DFT results

Calculations on Mg<sub>3</sub>SiTe [R-3m] with an optimally tuned hybrid (PBE-based, with a spin-orbit correction) yield a calculated excess of the least direct gap over the band gap, by the optimally tuned hybrid of 0.84 eV.

Calculations on Bi<sub>16</sub>Ge<sub>2</sub>Si<sub>10</sub>O<sub>49</sub> [P1] with HSE06 yield a formation energy of -1.9 eV per atom.

With r2SCAN+rVV10, we obtain for Mg6SnSe8 [Fm-3m] a net magnetic moment of 0.0 μB per atom.

Calculations on the (0001) surface of BSCl [P-3m1] with r2SCAN+D4 yield an ionization potential of 6.0 eV.

With r2SCAN, we obtain for the (221) surface of Co3Pt5 [Cmmm] a work function of 5.2 eV.

With r2SCAN, we obtain for Au<sub>10</sub>MgRb<sub>3</sub> [P2/m] a volume of 24 Å³ per atom.

Calculations on CuZnSc2GaO6 [P2/m] with r2SCAN yield a mean surface energy of the equilibrium shape of 0.64 J/m², a share of the equilibrium shape on its main form of face of 58 %, a flatness of the equilibrium shape of 2.55, an elongation of the equilibrium shape of 1.01, a sphericity of the equilibrium shape of 0.74 and a formation energy of a 5 nm particle of -2.513 eV per atom.

Calculations on Rb<sub>2</sub>NO<sub>2</sub>Br [Pbca] with HSE06+D3 yield a volume of 27 Å³ per atom.

Calculations on the (103) surface plane of WSm<sub>2</sub>C<sub>2</sub> [P4<sub>2</sub>/mnm] with r2SCAN yield a work function of 2.7 eV.

Calculations on W<sub>3</sub>Ag<sub>4</sub>CaO<sub>12</sub> [P2/c] with r2SCAN yield a density of 7.62 g/cm³, an energy above competing phases of 22 meV/atom and a cohesive energy of 5.41 eV/atom.

Calculations on Pt<sub>5</sub>Mg<sub>2</sub> [Ibam] with r2SCAN yield a calculated band gap of 0.0 eV.

With r2SCAN, we obtain for Nb<sub>2</sub>TiScC<sub>3</sub>N [P2<sub>1</sub>/m] a calculated band gap of 0.0 eV.

With r2SCAN, we obtain for a neutral Pt vacancy in TaPtAl [F-43m] (Pt-rich) a formation energy of 5.6 eV.

Calculations on Mn4Co4Ni4GeSi3 [P4mm] with r2SCAN yield a volume of 11 Å³ per atom.

Calculations on InCo<sub>2</sub>Sc<sub>2</sub> [P4/mbm] with r2SCAN (remark: the magnetic order is undecided) yield a largest atomic moment of 1.45 μB, a magnetisation of 0.25 T, a size of the spin polarisation at Fermi level of 41 % and a lead of parallel spins over the best other order of 4 meV per magnetic atom.

Calculations on the (103) surface of MgBeTe2 [I-42d] with r2SCAN+rVV10 yield a surface energy of 0.6 J/m².

With HSE06 with spin-orbit coupling, we obtain for BeCN<sub>2</sub> [Cmc2<sub>1</sub>] an excess of the least direct gap over the band gap by HSE06 with spin-orbit coupling of 1.55 eV and a narrowing of HSE06's band gap by spin-orbit coupling of 0.00 eV.

With r2SCAN+rVV10, we obtain for Ta<sub>3</sub>HgSrTl<sub>3</sub>O<sub>14</sub> [R-3m] a net magnetic moment of 0.0 μB per atom.

With r2SCAN+rVV10, we obtain for the (0001) surface of As2Te2Se [R-3m] an ionization potential of 5.0 eV.

Calculations on ZnBe<sub>3</sub>Po<sub>4</sub> [P-43m] with DD-r2SCANH with spin-orbit coupling yield an excess of the least direct gap over the band gap by DD-r2SCANH of 0.00 eV.

Calculations on Hf<sub>2</sub>InGeTe<sub>2</sub> [P-4m2] with r2SCAN+rVV10 yield an elongation of the equilibrium shape of 1, a flatness of the equilibrium shape of 2.19, a share of the equilibrium shape on its main form of face of 49 %, a mean surface energy of the equilibrium shape of 0.88 J/m², a formation energy of a 5 nm particle of -0.485 eV per atom and a sphericity of the equilibrium shape of 0.83.

Calculations on the (001) surface of InGaTe2 [P2/m] with r2SCAN+rVV10 yield an ionization potential of 5.2 eV.

With r2SCAN+rVV10, we obtain for BiCsTeS [P2<sub>1</sub>/c] a volume of 36 Å³ per atom.

Calculations on CdZn<sub>3</sub>N<sub>2</sub>H<sub>4</sub>F<sub>6</sub> [Pmn2<sub>1</sub>] with HSE06 yield a net magnetic moment of 0.0 μB per atom.